Within DFT-r2SCAN, SnO2 [Fdd2] is found to have a magnetic moment of 0.0 μB/atom.
Ti2Ge [#194] was studied in DFT-r2SCAN, where its magnetic moment equals 0.0 μB/atom.
Hf2CoAs [#11] was studied in DFT-r2SCAN, where its magnetic moment equals 0.0 μB/atom.
Within DFT-r2SCAN, Nd2CoS [#166] (remark: 4f moments left out) is found to have a magnetic moment of 0.0 μB/atom.
GdGaCl [R-3m] was studied in r2SCAN+rVV10, where its magnetic moment equals 0.0 μB/atom.
Bi4Sb3Te [#6] was studied in vdW-DF-cx, where its magnetic moment equals 0.0 μB/atom.
Within DFT-r2SCAN, Ac2Hg2Sn3 [#65] is found to have a magnetic moment of 0.0 μB/atom.
Ba4Ga3Si [#38] was studied in optB86b-vdW, where its magnetic moment equals 0.0 μB/atom.
Within DFT-r2SCAN, U3Ru4P4 [#71] is found to have a magnetic moment of 0.0 μB/atom.
ScSbS3 [#11] was studied in r2SCAN+rVV10, where its magnetic moment equals 0.0 μB/atom.
Within DFT-r2SCAN, Sc12MgNi6 [Im-3] (remark: the magnetic order is undecided) is found to have a magnetic moment of 0.1 μB/atom.
Sc2GaC [#194] was studied in DFT-r2SCAN, where its magnetic moment equals 0.0 μB/atom.
beta-TeO3 was studied in rev-vdW-DF2, where its magnetic moment equals 0.0 μB/atom.
Within DFT-PBEsol, Ti2Nb3 [#139] is found to have a magnetic moment of 0.0 μB/atom.
Within DFT-r2SCAN, Fe2Co5Ge [#55] is found to have a magnetic moment of 1.7 μB/atom.
Ti3B4 [#71] was studied in DFT-r2SCAN, where its magnetic moment equals 0.0 μB/atom.